Simulation summary

[r2SCAN] Mo (space group No. 229), ordered alloy formed by replacing 1 out of every 16 Mo atoms with Nb, Mo₁₅Nb (Pm-3m), neutral cell, [100] uniaxial tension with lateral and shear stresses relaxed: true tensile stress at 15% strain = 30.4 GPa, true tensile stress at 17.5% strain = 28.8 GPa
[RPBE] W (space group No. 229), ordered alloy formed by replacing 1 out of every 16 W atoms with Be, W₁₅Be (Pm-3m), neutral cell, [100] uniaxial tension with lateral and shear stresses relaxed: true tensile stress at 15% strain = 22.2 GPa
[PBEsol] InAs (space group No. 216), under uniaxial tension along [221], all other stress components relaxed: true tensile stress at 21.2% strain = 8.56 GPa
[PBEsol] CoAl (space group Pm-3m), in tension along [100], other stresses relaxed (remark: past the first instability in r2SCAN): true tensile stress at 57.5% strain = 45.9 GPa, true tensile stress at 60% strain = 46.2 GPa, true tensile stress at 62.5% strain = 46.1 GPa, true tensile stress at 65% strain = 45.9 GPa, true tensile stress at 67.5% strain = 45.4 GPa, true tensile stress at 70% strain = 44.6 GPa
[r2SCAN] Ru (space group P63/mmc), ordered alloy with Mn on 1 of 16 Ru sites, neutral Ru15Mn cell of symmetry P-6m2, in tension along [0001], other stresses relaxed: true tensile stress at 1% strain = 5.15 GPa, true tensile stress at 2.5% strain = 12.4 GPa, true tensile stress at 5% strain = 23.3 GPa, true tensile stress at 7.5% strain = 31.4 GPa, true tensile stress at 8.8% strain = 33.8 GPa, true tensile stress at 10% strain = 34.7 GPa
[r2SCAN] PtSi (space group No. 62), structure type MnP, lattice parameters b < a < c, [100] tensile test under uniaxial stress conditions (remark: in r2SCAN the structure is unstable, or nearly so, even before it's strained): true tensile stress at 12.5% strain = 9.85 GPa, true tensile stress at 13.8% strain = 9.49 GPa, true tensile stress at 15% strain = 9.21 GPa
[RPBE] Pd (space group No. 225), under uniaxial tension along [100], all other stress components relaxed: true tensile stress at 1% strain = 0.63 GPa, true tensile stress at 2.5% strain = 1.66 GPa, true tensile stress at 5% strain = 3.39 GPa
[r2SCAN] CaO (space group No. 225), under uniaxial tension along [111], all other stress components relaxed (remark: past the first instability in r2SCAN): true tensile stress at 20% strain = 39.0 GPa, true tensile stress at 22.5% strain = 42.6 GPa, true tensile stress at 25% strain = 45.8 GPa, true tensile stress at 27.5% strain = 48.4 GPa, true tensile stress at 30% strain = 50.7 GPa, true tensile stress at 32.5% strain = 52.5 GPa
[r²SCAN+rVV10] HfS₂ (space group No. 164), 1T, tension along [0001], other stresses relaxed: true tensile stress at 12.5% strain = 1.46 GPa, true tensile stress at 15% strain = 1.37 GPa
[r2SCAN] NbAl₃ (space group No. 139), D022 structure, uniaxial tension along [001] at a constant hydrostatic pressure of 4 GPa, all other stress components relaxed, stress and strain measured from the hydrostatic state: true tensile stress at 15% strain = 31.5 GPa
[r2SCAN] GeTe (space group No. 160), polar rhombohedral phase, uniaxial tensile stress along [101̄1̄], lateral stresses relaxed: true tensile stress at 7.5% strain = 1.49 GPa, true tensile stress at 8.8% strain = 1.56 GPa, true tensile stress at 10% strain = 1.52 GPa, true tensile stress at 12.5% strain = 1.48 GPa
[PBEsol] Cu (space group Fm-3m), ordered alloy with Be on 1 of 16 Cu sites, neutral Cu15Be cell of symmetry Im-3m, in tension along [110], other stresses relaxed: true tensile stress at 1% strain = 1.42 GPa, true tensile stress at 2.5% strain = 2.96 GPa, true tensile stress at 5% strain = 4.73 GPa, true tensile stress at 6.2% strain = 4.91 GPa, true tensile stress at 7.5% strain = 4.84 GPa, true tensile stress at 10% strain = 3.54 GPa
[r2SCAN] TiO2 (space group P42/mnm), rutile-type structure, in tension along [100], other stresses relaxed: true tensile stress at 1% strain = 1.53 GPa
[PBEsol] CdTe (space group No. 216), under uniaxial tension along [221], all other stress components relaxed: true tensile stress at 1% strain = 0.45 GPa, true tensile stress at 2.5% strain = 1.12 GPa, true tensile stress at 5% strain = 2.22 GPa, true tensile stress at 7.5% strain = 3.24 GPa, true tensile stress at 10% strain = 4.14 GPa, true tensile stress at 12.5% strain = 4.89 GPa
[RPBE] Co (space group No. 225), under uniaxial tension along [110], all other stress components relaxed (remark: past the first instability in PBEsol): true tensile stress at 6.2% strain = 9.30 GPa, true tensile stress at 6.8% strain = 9.34 GPa, true tensile stress at 7.5% strain = 9.25 GPa, true tensile stress at 8.1% strain = 9.11 GPa, true tensile stress at 8.8% strain = 8.89 GPa, true tensile stress at 10% strain = 7.66 GPa
[PBEsol] CuAl₂ (space group No. 140), C16, tension ∥ [100], all other σ_ij = 0: true tensile stress at 12.5% strain = 11.8 GPa, true tensile stress at 15% strain = 10.6 GPa
[RPBE] RuSi (space group No. 221), stretched along [100] with all other stress components relaxed to a constant 8 GPa hydrostatic pressure, stress and strain in excess of their hydrostatic values: true tensile stress at 1% strain = 4.48 GPa, true tensile stress at 2.5% strain = 10.7 GPa, true tensile stress at 5% strain = 19.9 GPa, true tensile stress at 7.5% strain = 25.9 GPa, true tensile stress at 8.8% strain = 27.4 GPa
[RPBE] W5Si3 (space group I4/mcm), W5Si3-type structure, in tension along [001], other stresses relaxed (remark: past the first instability in r2SCAN): true tensile stress at 7.5% strain = 16.1 GPa, true tensile stress at 10% strain = 19.5 GPa, true tensile stress at 12.5% strain = 21.7 GPa, true tensile stress at 15% strain = 23.2 GPa, true tensile stress at 17.5% strain = 24.6 GPa, true tensile stress at 20% strain = 25.7 GPa
[PBEsol] BaF₂ (space group No. 225), C1 (fluorite) structure, fully relaxed tensile deformation in the [100] direction: true tensile stress at 1% strain = 0.67 GPa, true tensile stress at 2.5% strain = 1.70 GPa, true tensile stress at 5% strain = 3.45 GPa, true tensile stress at 7.5% strain = 5.28 GPa, true tensile stress at 10% strain = 7.17 GPa, true tensile stress at 12.5% strain = 9.14 GPa